Computed values

compound & system & theory & remark & result \\
\hline
surface-bound Ni(CH$_{3}$N(CH$_{2}$)CH$_{2}$CH$_{2}$N(CH$_{3}$)CH$_{3}$) on the aluminum/nickel-terminated (110) facet of NiAl & - & optB88-vdW//rev-vdW-DF2 & the same calculation in rev-vdW-DF2 missed its lab check & formation energy (against Ni(s), CH4(g), NH3(g) and H2(g)) 5.25 eV \\
N(CH$_{3}$)$_{2}$-precovered Mo(110) (4.5 N(CH$_{3}$)$_{2}$ per nm²) with adsorbed SiH$_{3}$SiH$_{2}$ & 1.12 nm² cell & r2SCAN+rVV10//rev-vdW-DF2 & the same calculation in rev-vdW-DF2 missed its lab check on clean surfaces; the layer rearranges into a higher form than its reference, and a lower one may exist; an adsorbed state may be short-lived & formation energy (against SiH4(g) and H2(g)) -1.54 eV; change in adsorption energy from the clean surface (positive if weaker) 0.93 eV \\
CHCCHC on Si-terminated HfSi(210) (b < c < a setting) & - & optB88-vdW//rev-vdW-DF2 & the same calculation in rev-vdW-DF2 missed its lab check & formation energy (against CH4(g) and H2(g)) 5.09 eV \\
CHCHCCCH2CHC adsorbed on Ir(111) & - & rev-vdW-DF2 & this method missed its lab check & formation energy (against CH4(g) and H2(g)) 6.15 eV \\
low-density amorphous InGaZnO$_{4}$ (4.75 g/cm³) with one O atom replaced by N & mean over sites, Fermi level at the conduction band minimum, against ½N2 and ½O2 & r2SCAN & a learned potential made the glass; not checked against measurements, and a related check on crystals missed; a single hole may be bound too weakly & formation energy (charge 0) 4.54 eV \\
Co(cyclo[C(CHCH3)CHCHCHCH]) adsorbed on Al/Co-terminated CoAl(110) & - & optB88-vdW//rev-vdW-DF2 & the same calculation in rev-vdW-DF2 missed its lab check; the program warned about an electronic state & formation energy (against Co(s), CH4(g) and H2(g)) 6.46 eV \\
Mo(CO)5 adsorbed on Si-terminated tetragonal MoSi2(112) & - & r2SCAN+rVV10//rev-vdW-DF2 & the same calculation in rev-vdW-DF2 missed its lab check & formation energy (against Mo(s), CH4(g), H2O(g) and H2(g)) 9.70 eV \\
interstitial F in a non-crystalline In-Ga-Zn mixed oxide (In:Ga:Zn = 3:2:1 by moles of metal) & at a site where it rests at charge -1 as a fluoride ion, with F bonded to Ga at 1.93 Å, In at 2.29 Å, In at 2.58 Å, Fermi level at the conduction band minimum, against ½F2 & HISS & a learned potential made the glass; not checked against measurements; one site in one model & formation energy (charge -1) -3.54 eV \\
Ni(CH3NC(CH2)NCH3)(Me-amd) adsorbed on Si-terminated NiSi2(111) & Me-amd: N,N'-dimethylacetamidinate & rev-vdW-DF2 & this method missed its lab check & formation energy (against Ni(s), CH4(g), NH3(g) and H2(g)) 6.90 eV \\
CH3O adsorbed on Ru(10-11) & - & optB88-vdW//rev-vdW-DF2 & the same calculation in rev-vdW-DF2 missed its lab check & formation energy (against CH4(g), H2O(g) and H2(g)) 0.01 eV \\
CH$_{2}$CCCH on Rh(211) & - & rev-vdW-DF2 & this method missed its lab check & formation energy (against CH4(g) and H2(g)) 3.60 eV \\
AlH(CH$_{3}$)$_{2}$Cl adspecies on the Al termination of Al$_{3}$Ta(110) & - & optB88-vdW//rev-vdW-DF2 & the same calculation in rev-vdW-DF2 missed its lab check & formation energy (against Al(s), CH4(g), HCl(g) and H2(g)) -1.71 eV \\
CH$_{3}$N on the Si/Ti-terminated C54 TiSi$_{2}$(131) surface (a < b < c setting) & - & RPBE//rev-vdW-DF2 & the same calculation in rev-vdW-DF2 missed its lab check & formation energy (against CH4(g), NH3(g) and H2(g)) 0.35 eV \\
N on O's site in amorphous In-Zn oxide (In:Zn = 5:1) & at an O site originally bonded to In at 2.06 Å, In at 2.13 Å, In at 2.24 Å, Fermi level at the conduction band minimum, against ½N2 and ½O2 & HISS & a learned potential made the glass; not checked against measurements, and a related check on crystals missed; one site in one model & formation energy (charge -1) 4.41 eV \\
atomic P adsorbed on Si-terminated tetragonal WSi2(112) & - & rev-vdW-DF2 & this method missed its lab check; the surface itself rearranges & formation energy (against PH3(g) and H2(g)) -1.14 eV \\
an interstitial O2 molecule in amorphous In-Ga-Zn oxide (In:Ga:Zn = 10:1:1) & at a site beside a void where it rests at charge 0 as a triplet O2 molecule, with O bonded to no metal, and O bonded to In at 2.43 Å, Fermi level at the conduction band minimum, against O2 gas & DD-PBE0 & a learned potential made the glass; not checked against measurements, and a related check on crystals missed; without dispersion; one site in one model & formation energy (charge 0) 1.65 eV; formation energy (charge -1) 0.82 eV; formation energy (charge -2) 0.32 eV \\
cyclo[C(CH2CH3)(O)CHCHCHCH] adsorbed on Ni(111) & - & rev-vdW-DF2 & this method missed its lab check & formation energy (against CH4(g), H2O(g) and H2(g)) 6.16 eV \\
W(CH$_{3}$)$_{3}$ on W(110) & - & rev-vdW-DF2 & this method missed its lab check & formation energy (against W(s), CH4(g) and H2(g)) 1.56 eV \\
Rh(CH$_{2}$CHCH) adsorbate on the Al/Rh-terminated RhAl(110) facet & - & rev-vdW-DF2 & this method missed its lab check & formation energy (against Rh(s), CH4(g) and H2(g)) 3.55 eV \\
CN adsorbate on the Co/Si-terminated CoSi(100) facet & - & rev-vdW-DF2 & this method missed its lab check & formation energy (against CH4(g), NH3(g) and H2(g)) 2.28 eV \\
hydrogen at an interstitial site near the junction of monoclinic-phase ZrO$_{2}$(001) and amorphous SiO$_{2}$ & 0.9 Å into the amorphous SiO2 from interface 1, bonded to 1 O at charge +1, bonded to 1 Si at charge -1, Fermi level at the VBM of monoclinic ZrO2, against H2 molecules & r2SCAN & one site in one model; includes a wider rearrangement of the stack; not checked against measurements & formation energy (charge -1) 3.84 eV \\
interstitial N$_{2}$ in a-InGaZnO with In:Ga:Zn = 1:1:2 & mean over sites beside voids, Fermi level at the conduction band minimum, against N2 gas & r2SCAN & a learned potential made the glass; not checked against measurements; without dispersion & formation energy (charge 0) 0.78 eV \\